amorphous indium gallium zinc oxide with an atomic ratio of In:Ga:Zn = 3:1:1, O atom (neighbours Ga at 1.88 Å (which has 4 O), Zn at 2.17 Å (4 O), In at 2.20 Å (6 O), In at 2.23 Å (5 O); 2.69 Å from the defect) at an O vacancy (charge +2; the missing O was bonded to 3 In and 1 Ga; nearest metals Ga at 2.1 Å, In at 2.5 Å, In at 2.5 Å, In at 2.7 Å and In at 3.3 Å), 1 eV broadening, energy scale calibrated to ZnO's measured peak by r2SCAN with half a core hole (remark: such values missed their lab check; a learned potential made the glass) -> O K-edge XANES onset energy at σ = 0.25 Mb 531.51 eV, normalized first moment of the O K-edge XAS spectrum over 528–548 eV 538.62 eV, oxygen K-edge absorption peak energy (1st of 3 peaks) 534.5 eV, energy of the 2nd of 3 peaks in the O K-edge XANES 538.8 eV, O K-edge XANES peak position (peak 3 of 3) 543.8 eV
Cl-substituted α-quartz SiO₂(0001) (3.5 O nm⁻² removed from the clean siloxane surface, 2 Cl added per O removed), removal of one surface atom as SiCl4(g), 1.44 nm² cell by HSE06//r2SCAN+rVV10 (remark: not checked against measurements; a rebuilt layer, which a real surface needn't reach; an upper bound) -> energy cost of removal at the easiest site found, with any ligands abstracted from the surface 4.15 eV
Si–O bond scission by aqueous HF in the presence of H₃O⁺ for the SiH(OH)₂–OSiH₃ cluster model of hydrogen silsesquioxane (HSQ), 3 further explicit waters, etchant at 1 mol/L, its parts already together, associative path by ωB97M-V/SMD//B3LYP-D4 (remark: this method missed its lab check) -> free energy of the pre-reaction complex with respect to the isolated reactants at 25 °C 29.7 kJ mol⁻¹, G(TS1) − G(separated reactants) for Si–F bond formation with H transfer at 25 °C 58.9 kJ mol⁻¹, ΔG(INT1, adduct) at 25 °C relative to separated reactants 42.7 kJ mol⁻¹, G_rel of the 2nd TS (H transfer, 25 °C, reference: reactants at infinite separation) 45.0 kJ mol⁻¹, ΔG of the second intermediate vs. separated reactants (adduct, 25 °C) 35.7 kJ mol⁻¹, Gibbs free energy change from the separated reactants to the product complex at 25 °C 11.3 kJ mol⁻¹
clean Cu(111) single-crystal surface, ordered monolayer of the carboxylic acid C7H5F9O2 (R-COOH → RCOO* + ½ H2, R = 1H,1H,2H,2H-perfluorohexyl), 2.6 molecules per nm², 1 per cell by rev-vdW-DF2 -> number of gauche defects in the chains 0 per cell, average number of molecule–surface bonds 2 per molecule, average length of the bonds between the molecule's oxygen and surface copper 2.00 angstrom
amorphous HfO2 with 6.7 OH per nm², reaction O-H* + Hf(MeCp)2Me(OMe) → O-Hf(MeCp)2(OMe)* + CH4 (Hf(MeCp)2Me(OMe) = methoxo(methyl)bis(methylcyclopentadienyl)hafnium) at a full inhibitor layer of acetylacetone (enol) (bound by Hacac + OH* → C5H7O2* + H2O; 3.3 per nm²), less one molecule per cell,, 1.19 nm² cell, gas at 10 Pa by transition-state theory on HSE06-D3(BJ)//r2SCAN+rVV10 (remark: not checked against measurements; an unconfirmed saddle; one patch of a glass that a learned potential made; the separated products may be too high; with estimated vibrations) -> log10(r_net / s⁻¹) per site at 150 °C, competing reactions neglected -18.1, log10(r_net / s⁻¹) per site at 250 °C, competing reactions neglected -15.6, log10(r_net / s⁻¹) per site at 350 °C, competing reactions neglected -13.9
O_i in a-In-Zn-O (In:Zn = 1:2), at a site where it rests at charge 0 as a peroxide ion, with O bonded to Zn at 2.04 Å, Zn at 2.05 Å, Zn at 2.11 Å, and O bonded to Zn at 2.01 Å, Zn at 2.02 Å by HISS (remark: a learned potential made the glass; not checked against measurements, and a related check on crystals missed; one site in one model) -> trap depth Ec − Et (−2/0) 0.56 eV, trap level Et − Ev (−2/0) 2.34 eV
InGaZnO₄ in the amorphous state, O atom (of a hydroxyl; neighbours Zn at 1.94 Å (which has 4 O), In at 2.14 Å (6 O), Zn at 2.14 Å (5 O); H at 0.986 Å; 0.99 Å from the defect) at interstitial H (charge +1; as a hydroxyl; nearest metals In at 2.4 Å, Zn at 2.5 Å, Zn at 2.6 Å, In at 2.6 Å and Ga at 2.7 Å), 1 eV broadening, energy scale calibrated to ZnO's measured peak by LAK with a full core hole on r2SCAN geometries (remark: not checked against measurements; a learned potential made the glass) -> oxygen K-edge photoabsorption cross section at peak 1 of 2 0.90 Mb, O K-edge absorption cross section at the 2nd of 2 peaks 1.86 Mb
perovskite CaTiO3 with 2 Hf for Ti in 8 formula units, one quasi-random cell, stress-free, space group P21, pseudocubic axes a ≤ b ≤ c by PBEsol on r2SCAN+rVV10 geometries (remark: not checked against measurements) -> ⟨Z*aa⟩ of Ca 2.46 e, site-averaged b-axis Born effective charge of calcium 2.43 e, mean calcium Born dynamical charge along c 2.41 e, ⟨Z*aa⟩ of Hf 6.32 e, site-averaged b-axis Born effective charge of hafnium 6.48 e, mean hafnium Born dynamical charge along c 5.58 e